DFT results

[BEEF-vdW] YInSe3 [R3c, no. 161]: CBM effective mass = 0.24 m_0
[DFT-r2SCAN] ordered Cs0.75K0.25LiO [P1, no. 1]: CBM effective mass = 0.47 m_0
[DFT-r2SCAN] Cs2SrH4 [I4/mmm]: CBM effective mass = 0.72 m_0
[DFT-PBEsol] SnPbCl4 [P-1]: CBM effective mass = 0.61 m_0
[DFT-PBEsol] ordered Ga0.2Al0.8As [I-4, no. 82] (remark: doubtful): CBM effective mass = 0.32 m_0
[DFT-PBEsol] K4Li4Se3S [I4mm]: CBM effective mass = 0.28 m_0
[DFT-PBEsol] ordered Cd0.2Hg0.4Zn0.4S [I-4m2, no. 119]: CBM effective mass = 0.08 m_0
[DFT-r2SCAN] CdGa4Sb4Se [R3m, no. 160]: CBM effective mass = 0.03 m_0
[DFT-PBEsol] GaAl2BAs4 [R3m] (remark: doubtful: the gap is so narrow that the bands may be inverted): CBM effective mass = 0.10 m_0
[LAK] Mg2HgO3 [P4_2/mmc, no. 131]: CBM effective mass = 0.28 m_0
[HISS] LaGaSe2 [Pmn2_1, no. 31] (remark: doubtful): CBM effective mass = 2.09 m_0
[DFT-r2SCAN] Na4ZnAsP [R3m]: CBM effective mass = 0.21 m_0
[r2SCAN-L] BaSr2O3 [P-3m1, no. 164]: CBM effective mass = 0.56 m_0
[DFT-r2SCAN] In2Sn2IBr5 [Cm]: CBM effective mass = 0.47 m_0
[DFT-r2SCAN] Rb2AgNbO4 [I-4, no. 82]: CBM effective mass = 0.70 m_0
[DFT-PBEsol] Ba3CaSbTe2Cl [Immm, no. 71]: CBM effective mass = 0.37 m_0
[TM] Cs2TaOBr3Cl2 [Fmm2, no. 42]: CBM effective mass = 1.46 m_0
[r2SCAN+D3(BJ)-ATM] CsNa2BiBr6 [R3, no. 146]: CBM effective mass = 1.12 m_0
[HISS] ordered Mg0.2Cd0.8Se [R3m, no. 160]: CBM effective mass = 0.14 m_0
[optB88-vdW] Y2LuAlS6 [R3, no. 146]: CBM effective mass = 1.05 m_0
[HSE06+D3(BJ)] SbGaTe3 [P2_1/m, no. 11]: CBM effective mass = 0.11 m_0
[DFT-r2SCAN] RuAuF6 [R-3, no. 148] (remark: not the ground state): CBM effective mass = 2.70 m_0
[r2SCAN+D4] Mg4Zn2S4TeSe [Cm, no. 8]: CBM effective mass = 0.23 m_0
[r2SCAN+D3(BJ)-ATM] CuIn4AlS8 [P-42m, no. 111]: CBM effective mass = 0.21 m_0
[MVS] CsGeF3 [R3c, no. 161] (remark: doubtful): CBM effective mass = 0.85 m_0
[PBEsol+D3] Cs3Cu3As2 [R-3m] (remark: doubtful): CBM effective mass = 0.51 m_0
[DFT-r2SCAN] Cs2GeClBr5 [I4mm, no. 107]: CBM effective mass = 0.47 m_0
[TM] NaSnAs [P6_3mc, no. 186] (remark: doubtful: the gap is so narrow that the bands may be inverted): CBM effective mass = 0.26 m_0
[DFT-r2SCAN] RbBe4As3 [P4/mmm]: CBM effective mass = 0.38 m_0
[DFT-r2SCAN] K2NaTa3O9 [P-3m1, no. 164]: CBM effective mass = 0.42 m_0
[DFT-r2SCAN] ordered Hg0.25Zn0.75S0.625Se0.375 [P3m1, no. 156]: CBM effective mass = 0.11 m_0
[SG4] ordered Mg0.25Cd0.5Zn0.25O [Amm2, no. 38]: CBM effective mass = 0.10 m_0